First-principles data

| formula | space group | method | remark | heat of formation [eV per atom] |
|---|---|---|---|---|
| ZrSn2S5Se | P3m1 | optB88-vdW | - | -0.90 |
| In2Pd | No. 225 | SevenNet-l3i5 (machine-learned potential) | - | -0.42 |
| Na2PtS2 | No. 36 | LDA | - | -0.96 |
| HfN6VZr4 | No. 156 | PBEsol | not the ground state; doubtful | -1.76 |
| CuRbSe | No. 139 | PBEsol | - | -0.58 |
| AuLaNaSb | No. 216 | r2SCAN | - | -0.88 |
| In2Na4PSb | No. 38 | MS1 | doubtful: it includes the strain energy of another functional's geometry | -0.17 |
| RhSiV6 | No. 200 | HSE06 | - | -0.46 |
| Br4Hf3N4Ti | No. 6 | r²SCAN+D3(BJ) | - | -1.93 |
| Sr4ZrPb3O12 | P-1 | mBEEF | doubtful: it includes the strain energy of another functional's geometry | -2.35 |
| GeNiO6Pt | No. 8 | mBEEF | doubtful: it includes the strain energy of another functional's geometry | -1.08 |
| AsBr5IInNa2 | No. 1 | mBEEF | doubtful: it includes the strain energy of another functional's geometry | -1.04 |
| Cu2La2NSb2 | No. 139 | mBEEF | - | -0.62 |
| Si2V3 | No. 127 | rMS-RPBEl | - | -0.50 |
| Cd3PbSe6Zn2 | No. 8 | PBEsol | - | -0.53 |
| Cu3K2P2Rb | No. 166 | r2SCAN | - | -0.42 |
| CdMg2SSe3Zn | No. 38 | HSE06 | - | -1.12 |
| CuGeLa3Se7 | No. 173 | HSE06 | - | -1.62 |
| AgSrZn | No. 44 | HSE06 | doubtful: it includes the strain energy of another functional's geometry | -0.24 |
| Al3GaP3Sb | No. 25 | PET-OMAD-S (machine-learned potential) | - | -0.37 |
| Ca2SrZn | No. 99 | HSE06 | - | -0.08 |
| P3Sc4Se | No. 221 | LDA | - | -1.69 |
| GaN3Sc2 | No. 10 | PBEsol | - | -1.40 |
| CoLuSi | No. 129 | SevenNet-0 (machine-learned potential) | - | -0.80 |